Q: What does vdW-DF-C09 give for PdPtSi$_{2}$ (palladium platinum silicide) (space group Pmc2$_{1}$)?
A: The near-Fermi-level density of states (DOS, window half-width ≈ 0.2 eV) is 0.245 states/eV per atom.